First-principles data

GGA-PBEsol predicts that hexagonal ScAlSi (P-6m2, No. 187) has a density of states within about 0.4 eV of the Fermi level of 0.277 states/eV per atom.
TPSS predicts that trigonal Ti3Mo3Al2C4 (P-3m1, No. 164) (at 12 GPa) (remark: doubtful: the average over energy may be far from the value at the Fermi level itself, and can even change the other way) has a density of states within about 0.4 eV of the Fermi level of 0.429 states/eV per atom.